Computed values

In the lab, CaZrF6 (Fm-3m) shows a = 8.468 Å (ordered ReO3 type, cubic, 298 K). We ran r2SCAN meta-GGA on cubic CaZrF6 and found that its density ρ is 2.622 g cm⁻³, its nearest-neighbor distance averaged over all atoms is 2.044 Å, its lattice parameter a is 8.533 Å and its average of the 6 shortest interatomic distances from the Zr site is 2.015 Å.
When PdNiSi in P4/nmm is calculated with r2SCAN meta-GGA, the density ρ is 8.508 g cm⁻³, the nearest-neighbor distance averaged over all atoms is 2.319 Å, the lattice parameter a is 3.533 Å, the c lattice constant is 6.042 Å and the average of the 9 shortest interatomic distances from the Si site is 2.441 Å.
When KY2NbO6 in R3, #146 is calculated with r2SCAN meta-GGA, the density ρ is 4.595 g cm⁻³, the nearest-neighbor distance averaged over all atoms is 2.104 Å, the lattice parameter a is 5.746 Å, the c lattice constant is 15.39 Å and the average of the 6 shortest interatomic distances from the Y site is 2.280 Å.
When TiPtAuZn in I-4m2, #119 is calculated with r2SCAN meta-GGA, the density ρ is 13.47 g cm⁻³, the nearest-neighbor distance averaged over all atoms is 2.725 Å, the lattice parameter a is 4.452 Å, the c lattice constant is 6.288 Å and the average of the 12 shortest interatomic distances from the Au site is 2.865 Å.
As measured, BaO2 (tetragonal, I4/mmm) has a density of 5.43 g/cm³. We ran GGA-PBEsol on BaO2 in I4_1/amd, #141 and found that its density ρ is 3.946 g cm⁻³, its nearest-neighbor distance averaged over all atoms is 2.334 Å, its lattice parameter a is 4.519 Å, its c lattice constant is 13.96 Å and its shortest distance between barium and a neighbouring atom is 2.334 Å.
We ran r2SCAN meta-GGA on La2Rh4NiPtB2 in I4/mmm, #139 and found that its density ρ is 10.44 g cm⁻³, its nearest-neighbor distance averaged over all atoms is 2.272 Å, its lattice parameter a is 6.070 Å, its c lattice constant is 8.329 Å, its mean separation ⟨d⟩ between platinum and its 2 closest neighbors is 2.170 Å and its mean separation ⟨d⟩ between nickel and its 2 closest neighbors is 1.994 Å.
We ran r2SCAN meta-GGA on ordered Sc2Zr0.5Ti0.5In3 in I4/mmm, #139 and found that its density ρ is 6.431 g cm⁻³, its nearest-neighbor distance averaged over all atoms is 3.111 Å, its lattice parameter a is 4.442 Å, its c lattice constant is 26.38 Å and its average of the 12 shortest interatomic distances from the Zr site is 3.108 Å.
When SrSiSn3 in Fmm2, #42 is calculated with GGA-PBEsol, the density ρ is 5.689 g cm⁻³, the nearest-neighbor distance averaged over all atoms is 2.842 Å, the lattice parameter a is 7.212 Å, the lattice constant b is 7.744 Å, the c lattice constant is 9.865 Å and the average of the 5 shortest interatomic distances from the Si site is 2.753 Å.
When CaMg2H6 in P4/mmm, #123 is calculated with HSE06 hybrid DFT, the density ρ is 1.482 g cm⁻³, the nearest-neighbor distance averaged over all atoms is 1.955 Å, the lattice parameter a is 3.691 Å, the c lattice constant is 7.794 Å and the average of the 12 shortest interatomic distances from the Ca site is 2.487 Å.
We ran HSE06 hybrid DFT on TlRbSe in F-43m and found that its density ρ is 5.090 g cm⁻³, its nearest-neighbor distance averaged over all atoms is 3.393 Å, its lattice parameter a is 7.837 Å and its average of the 4 shortest interatomic distances from the Tl site is 3.393 Å.
We ran r2SCAN meta-GGA on NaGaSe2 in I-42d, #122 and found that its density ρ is 3.940 g cm⁻³, its nearest-neighbor distance averaged over all atoms is 2.531 Å, its lattice parameter a is 6.635 Å, its c lattice constant is 9.600 Å and its mean separation ⟨d⟩ between gallium and its 4 closest neighbors is 2.409 Å.
We ran r2SCAN meta-GGA on Mg3Cd3Zn4Sn2 in I4/mmm and found that its density ρ is 6.343 g cm⁻³, its nearest-neighbor distance averaged over all atoms is 2.886 Å, its lattice parameter a is 4.313 Å, its c lattice constant is 25.59 Å, its mean separation ⟨d⟩ between magnesium and its 8 closest neighbors is 2.976 Å and its mean separation ⟨d⟩ between cadmium and its 8 closest neighbors is 2.919 Å.
When AgInTe2 (chalcopyrite, I-42d) is measured, the density is 6.12 g/cm³ (X-ray). We ran r2SCAN meta-GGA on AgInTe2 in R3m, #160 and found that its density ρ is 5.793 g cm⁻³, its nearest-neighbor distance averaged over all atoms is 2.774 Å, its lattice parameter a is 4.617 Å, its c lattice constant is 22.26 Å and its shortest distance between silver and a neighbouring atom is 2.724 Å.
When Cd2HgBeS4 in Pmm2 is calculated with HSE06 hybrid DFT, the density ρ is 5.249 g cm⁻³, the nearest-neighbor distance averaged over all atoms is 2.332 Å, the lattice parameter a is 3.925 Å, the lattice constant b is 7.950 Å, the c lattice constant is 5.705 Å and the average of the 4 shortest interatomic distances from the Be site is 2.181 Å.
When PtGeSi in Imm2, #44 is calculated with r2SCAN meta-GGA, the density ρ is 10.09 g cm⁻³, the nearest-neighbor distance averaged over all atoms is 2.609 Å, the lattice parameter a is 2.752 Å, the lattice constant b is 3.191 Å, the c lattice constant is 11.09 Å and the average of the 14 shortest interatomic distances from the Pt site is 2.951 Å.
We ran GGA-PBEsol on Ni2CuAl3 in P-3m1, #164 and found that its density ρ is 6.016 g cm⁻³, its nearest-neighbor distance averaged over all atoms is 2.478 Å, its lattice parameter a is 4.082 Å, its c lattice constant is 5.011 Å and its average of the 8 shortest interatomic distances from the Ni site is 2.498 Å.